## B2 CaO, pressurized to 2 GPa
SCAN+rVV10 results
hole effective mass (harmonic mean over directions): 0.726 m₀

## Pb2CaB6O12 in R-3, -2.25% biaxial strain in the (0001) plane
DFT-HSE06 results
calculated E_gap: 5.49 eV

## Co-Pt compound Co₄Pt in I4/m, tetragonal, parallel magnetic moments
PBEsol+SOC results
net magnetic moment μ: 1.36 μ_B/atom

## cesium chromium bromide Cs₂CrBr₆ in Fm3̄m, cubic, under uniaxial strain of +3% in the [110] direction
optB88-vdW results
mean density of states in a window of roughly ±0.2 eV centred on E_F: 1.217 states/eV per atom
spin polarization P close to the Fermi level: 60.82 %
max. atomic spin moment m_s: 2.511 μB
strain energy: 1.756 meV atom⁻¹
uniaxial stress (tension positive): 0.570 GPa

## SnTiO3 in Amm2, on the lattice of GeTiO3
DFT (LDA) results
hole effective mass (harmonic mean over directions): 0.429 m₀

## Hf4TeS in Pmma
r²SCAN-L results
mean density of states in a window of roughly ±0.4 eV centred on E_F: 0.472 states/eV per atom

## ZrMo2Se4Te2 in Cm
optB88-vdW results
mean density of states in a window of roughly ±0.2 eV centred on E_F: 0.506 states/eV per atom

## indium manganese gallium hydride InMnGaH₆ in P312, trigonal
DFT-PBEsol results
enthalpy of formation: 0.13 eV per atom